Calculations on VPt (P4/mmm) (-1% biaxial strain in the (001) plane) with HSE12s+SOC (remark: without LO-TO splitting) yield a top zone-centre optical mode of 252 1/cm.
Calculations on MgSc2Hf (P4/mmm) with rVV10 yield a V/N of 23.2 Å³/atom.